DFT results

According to DFT-r2SCAN, the (010) surface of CaNb2O4 (Pbcm) has an ionization potential (IP) of 2.25 eV.

At the DFT-r2SCAN level, the (0001) surface of Li2Cd2O3 (R-3m) shows an ionization potential (IP) of 3.92 eV.

At the DFT-r2SCAN level, In3GaO6(21-34) (R-3) shows an ionization potential (IP) of 5.72 eV.

At the r2SCAN+rVV10 level, CeTe2I2(001) (C2/m) shows an ionization potential (IP) of 5.57 eV.

According to r2SCAN+rVV10, the (001) surface of CuGa3P2Se2 (P-4m2) has an ionization potential (IP) of 5.94 eV.

According to r2SCAN+rVV10, the (110) surface of In2GeSe (I-42d) has an ionization potential (IP) of 4.98 eV.

At the DFT-r2SCAN level, NaCuHfSe3(100) (Pnma) shows an ionization potential (IP) of 3.49 eV.

According to DFT-r2SCAN, the (0001) surface of MnPt2Se6 (P-31m) has an ionization potential (IP) of 5.64 eV.

According to DFT-r2SCAN, AlPO4(100) (I-4) has an ionization potential (IP) of 8.75 eV.

At the r2SCAN+rVV10 level, the (001) surface of CaB2O4 (Pbcn) shows an ionization potential (IP) of 6.48 eV.

According to r2SCAN+rVV10, the (100) surface of SiS2 (P21/c) has an ionization potential (IP) of 6.79 eV.

In the lab, N2 (solid) shows an ionisation energy of 14 eV. According to r2SCAN+rVV10, a (101) slab of gamma-nitrogen (N) has an ionization potential (IP) of 10.47 eV.

At the DFT-r2SCAN level, SnSb2Te4(0001) (R-3m) shows an ionization potential (IP) of 5.08 eV.

At the DFT-r2SCAN level, Hg2CdTe2Se(010) (Imm2) shows an ionization potential (IP) of 5.33 eV.

At the DFT-r2SCAN level, CsMnH3(10-14) (R-3m) shows an ionization potential (IP) of 2.57 eV.

According to r2SCAN+rVV10, BaSn3S4(010) (P21/c) has an ionization potential (IP) of 4.14 eV.